Simulation summary

When the (211) twin boundary in θ-CuAl2 with Zn at the Al site (with 1.36 solute atoms per square nanometre) is calculated with DFT (PBEsol) (remark: not checked against measurements; may include another fault beside the boundary), the segregation energy from the same sort of site in bulk CuAl2 (negative if bound) (most stable site) is -0.22 eV.